r2SCAN gives a Si dangling bond (backed by two C and one N) with added SH near the interface of nitrided SiO2 on 4H-SiC(11-20) (distance 0.7 Å from interface 2 into 4H-SiC) (remark: one site in one model; the site was built around H, so may be tight; a lower structure may be missing; not checked against measurements) a passivation reaction energy (negative if exothermic) exchanging atoms with orthorhombic S8 and H2 molecules (Fermi level at mid-gap of 4H-SiC) of -1.35 eV and a passivation energy using H2S, liberating 1/2 H2, negative when exothermic, with EF at gap centre of 4H-SiC of -1.06 eV.